DFT results

1. Fe8 Ir1 (I4/mmm): r2SCAN meta-GGA largest site-resolved magnetic moment 2.88 μB, saturation magnetization 2.40 T, absolute value of the spin polarization at EF 52 %, energetic preference for ferromagnetism over the lowest-lying alternative ordering 261 meV per magnetic atom
2. Ba1 Eu1 F5 (C2/c): r2SCAN meta-GGA (remark: the magnetic order is undecided) largest site-resolved magnetic moment 5.90 μB, saturation magnetization 0.00 T, energetic preference for ferromagnetism over the lowest-lying alternative ordering 0.0 meV per magnetic atom
3. MnAu3(IO3)6 (P-1): r2SCAN meta-GGA (remark: the magnetic order is undecided) largest site-resolved magnetic moment 3.31 μB, saturation magnetization 0.10 T, energetic preference for ferromagnetism over the lowest-lying alternative ordering 0.0 meV per magnetic atom
4. Bi1 Mo1 O4 (P2_1/c): r2SCAN meta-GGA largest site-resolved magnetic moment 0.43 μB, saturation magnetization 0.14 T, energetic preference for ferromagnetism over the lowest-lying alternative ordering 1.2 meV per magnetic atom